Ti8Mo2NiPt in I4/mmm, +1.5% biaxial strain in the (100) plane by BEEF-vdW -> DOS near E_F (about ±0.4 eV) 1.365 states/eV per atom, energy difference ΔE with respect to the unstrained lattice 3.648 meV per atom, average in-plane stress (tensile positive) 2.626 GPa
Pd2Pt in P-3m1, No. 164 by r2SCAN-L -> DOS near E_F (about ±0.4 eV) 1.722 states/eV per atom
Sn7C in P-43m, No. 215 by MS0 -> DOS near E_F (about ±0.4 eV) 0.346 states/eV per atom, mixing enthalpy (reference states: C and Sn, both in space group Fd-3m) 429.1 meV per atom
RhCoNb10 in C2/m, No. 12, -1.5% isotropic strain within the (100) plane by r²SCAN -> DOS near E_F (about ±0.4 eV) 0.871 states/eV per atom, energy difference ΔE with respect to the unstrained lattice 6.591 meV per atom, average in-plane stress (tensile positive) -4.059 GPa
Ni2Sr2SiGe5 in Amm2, No. 38 by DFT-LDA -> DOS near E_F (about ±0.4 eV) 0.347 states/eV per atom
Sn3C2Ge in Cm, No. 8 by DFT-LDA -> DOS near E_F (about ±0.4 eV) 0.076 states/eV per atom
Zr6CB5 in P4/mmm, No. 123 by r2SCAN+rVV10 -> DOS near E_F (about ±0.4 eV) 0.521 states/eV per atom
Ni2Co2Fe3Mn in C222, No. 21 by GGA-PBEsol (remark: doubtful) -> DOS near E_F (about ±0.4 eV) 1.259 states/eV per atom, spin polarisation in the vicinity of the Fermi level -18.97 %, shear modulus (VRH average) 92.63 GPa, E_Hill 237.2 GPa, Γ-point frequency of the computational cell's topmost phonon branch 308.7 1/cm, max. atomic spin moment m_s 2.495 μ_B
Y4MnFeZn2C2 in I4/mmm by HSEsol -> DOS near E_F (about ±0.4 eV) 0.447 states/eV per atom, spin polarisation in the vicinity of the Fermi level 22.59 %, max. atomic spin moment m_s 3.591 μ_B
V2WTaGe2 in P4mm, No. 99 by r2SCAN+D3(BJ) -> DOS near E_F (about ±0.4 eV) 0.609 states/eV per atom
CuAgAl10 in C2/m by r2SCAN+rVV10 -> DOS near E_F (about ±0.4 eV) 0.363 states/eV per atom
HgCd3O4 in Pm-3m, No. 221 by r²SCAN -> DOS near E_F (about ±0.4 eV) 0.097 states/eV per atom, Γ-point frequency of the computational cell's topmost phonon branch 376.9 1/cm, enthalpy of mixing ΔH_mix from the Fm-3m end members CdO and HgO 7.743 meV per atom
Ag4TiSc5In2 in I4/mmm, No. 139 by r²SCAN -> DOS near E_F (about ±0.4 eV) 0.719 states/eV per atom, spin polarisation in the vicinity of the Fermi level 11.73 %, Γ-point frequency of the computational cell's topmost phonon branch 231.9 1/cm, max. atomic spin moment m_s 1.500 μ_B
TiV5 in P2/m by WC -> DOS near E_F (about ±0.4 eV) 1.651 states/eV per atom
Ti2AsS2 in C2/m, No. 12 by r2SCAN+D3(BJ) -> DOS near E_F (about ±0.4 eV) 0.709 states/eV per atom, Γ-point frequency of the computational cell's topmost phonon branch 369.8 1/cm
Cu2Co2NiTa in Imm2, No. 44 by DFT-LDA -> DOS near E_F (about ±0.4 eV) 0.996 states/eV per atom, spin polarisation in the vicinity of the Fermi level -24.43 %, max. atomic spin moment m_s 0.646 μ_B